First-principles data

Q: What does r2SCAN+rVV10 in VASP give for RuCp2 adsorbed on hydroxylated tetragonal SrTiO3(001), SrO-ended, with 3.3 OH that bridge two Sr and 3.3 lattice OH per nm² (0.83 intact molecules per nm²) (remark: not checked against measurements; the real surface's reconstruction is left out; the surface is metastable, as it has a lower form)?
A: The adsorption energy, defined as E(adsorbate/surface) − E(surface) − E(free adsorbate) is -0.82 eV.

Task: estimate the optB88-vdW//rev-vdW-DF2 result for Cu(dmap)2 adsorbed on Al-terminated θ-CuAl2(001) precovered with 5.5 C2H5 per nm² (1.83 nm² cell, dmap: 1-dimethylamino-2-propoxide) (remark: the same calculation in rev-vdW-DF2 missed its lab check on clean surfaces; the surface itself rearranges; the layer rearranges into a higher form than its reference, and a lower one may exist; an adsorbed state may be short-lived; it may split as it lands).
Answer: energy of adsorption (negative = exothermic) -1.24 eV

Q: What does rev-vdW-DF2 give for Al(C₂H₅)₃* on acac-precovered NiAl(110) (mixed Al–Ni termination, 2.4 acac ligands/nm²) (1.64 nm² cell, acac: acetylacetonate) (remark: this method missed its lab check on clean surfaces)?
A: The energy of adsorption (negative = exothermic) is -0.70 eV.

Task: estimate the ωB97M-V//r2SCAN+rVV10 result for trisilylamine adsorbed on GaN(0001), with NH2 on three in four of the top Ga atoms and NH3 on the rest (0.95 intact molecules per nm²) (remark: not checked against measurements; the slab has an unscreened polarization field).
Answer: adsorption energy, defined as E(adsorbate/surface) − E(surface) − E(free adsorbate) -0.58 eV

Task: estimate the r2SCAN+rVV10//rev-vdW-DF2 result for Si2H6 adsorbed on Si-terminated MnP-type RhSi(011) (axes b < a < c) precovered with 12.6 Si per nm² (1.58 nm² cell) (remark: the same calculation in rev-vdW-DF2 missed its lab check on clean surfaces; the search may have missed a lower arrangement of the layer).
Answer: energy of adsorption (negative = exothermic) -0.42 eV

Q: What does RPBE//rev-vdW-DF2 give for Mo(CH₂CHCH₂)₄ adsorbed on Mo(110) with a precoverage of 9.1 CO nm⁻² (supercell area of 1.75 nm²) (remark: the same calculation in rev-vdW-DF2 missed its lab check on clean surfaces; includes a transfer of charge that depends on the cell, and is probably overstated)?
A: The energy of adsorption (negative = exothermic) is -0.09 eV.

Q: What does optB88-vdW//rev-vdW-DF2 give for CF3CHO adsorbed on Rh(100) (remark: the same calculation in rev-vdW-DF2 missed its lab check)?
A: The energy of adsorption (negative = exothermic) is -1.51 eV and the formation energy with H₂O(g), CH₄(g), HF(g) and H₂(g) as reference species is 3.16 eV.

Q: What does r2SCAN+rVV10 give for AlMe2(OiPr) adsorbed on amorphous HfO2 with 6.7 F per nm² (0.84 intact molecules per nm²) (remark: not checked against measurements; one small patch, and a learned potential made the glass; counts from the monomer, though the vapour can be largely dimers; the surface is metastable, as it has a lower form)?
A: The adsorption energy, defined as E(adsorbate/surface) − E(surface) − E(free adsorbate) is -2.85 eV.

Task: estimate the RPBE//rev-vdW-DF2 result for MoCl5 adsorbed on Si-terminated Mo3Si(110) precovered with 7.4 Cl per nm² (1.35 nm² cell) (remark: the same calculation in rev-vdW-DF2 missed its lab check on clean surfaces; the layer rearranges into a higher form than its reference, and a lower one may exist).
Answer: energy of adsorption (negative = exothermic) 0.62 eV

Task: estimate the RPBE//rev-vdW-DF2 result for SiH₃Cl adsorbed on the Co/Si-terminated (100) surface of CoSi precovered with 3.2 Me-amd per nm² (1.56 nm² cell, Me-amd: N,N'-dimethylacetamidinate) (remark: the same calculation in rev-vdW-DF2 missed its lab check on clean surfaces; the surface itself rearranges; the layer rearranges into a higher form than its reference, and a lower one may exist; it may split as it lands; the layer has a lower arrangement that the search missed).
Answer: energy of adsorption (negative = exothermic) 0.81 eV

Task: estimate the optB88-vdW//rev-vdW-DF2 result for AlH3(N(CH3)3) adsorbed on Al-terminated γ-TiAl(110) precovered with 3.7 N(CH3)2 per nm² (supercell area of 1.37 nm²) (remark: the same calculation in rev-vdW-DF2 missed its lab check on clean surfaces; the layer rearranges into a higher form than its reference, and a lower one may exist; an adsorbed state may be short-lived).
Answer: energy of adsorption (negative = exothermic) -1.30 eV and change in adsorption energy relative to the clean surface (positive = weaker binding) 0.52 eV

Task: estimate the optB88-vdW//rev-vdW-DF2 result for C₂H₂ on aluminum-terminated D0₂₃-structured ZrAl₃(110) (remark: the same calculation in rev-vdW-DF2 missed its lab check).
Answer: energy of adsorption (negative = exothermic) -2.47 eV and formation energy ΔEf with respect to gaseous CH₄ and H₂ 1.96 eV

Q: What does rev-vdW-DF2 give for adsorbed diethylzinc on clean ZrN(100) (0.73 intact molecules per nm²) (remark: the same calculation in r2SCAN+rVV10 missed its lab check)?
A: The adsorption energy, defined as E(adsorbate/surface) − E(surface) − E(free adsorbate) is -1.31 eV.

Task: estimate the r2SCAN+rVV10//rev-vdW-DF2 result for atomic Cl adsorbed on Al/Rh-terminated RhAl(110) precovered with 5.9 AlCl per nm² (supercell area of 1.01 nm²) (remark: the same calculation in rev-vdW-DF2 missed its lab check on clean surfaces; an adsorbed state may be short-lived).
Answer: energy of adsorption (negative = exothermic) -3.09 eV and change in adsorption energy relative to the clean surface (positive = weaker binding) 0.60 eV

Task: estimate the r2SCAN+rVV10 result for Sn(NMe2)4 adsorbed on bare In0.5Ga0.5As(110) (0.51 intact molecules per nm²) (remark: this method missed its lab check; partly dissociated, with a bond stretched by over 18%; the alloy is an ordered stand-in).
Answer: adsorption energy, defined as E(adsorbate/surface) − E(surface) − E(free adsorbate) -2.29 eV

Task: estimate the rev-vdW-DF2 result for C₂H₂_ad on the IrAl(110) facet terminated by both Al and Ir in the presence of 15.6 preadsorbed aluminum atoms per nm² (supercell area of 1.02 nm²) (remark: this method missed its lab check on clean surfaces).
Answer: energy of adsorption (negative = exothermic) -2.15 eV and change in adsorption energy relative to the clean surface (positive = weaker binding) 0.60 eV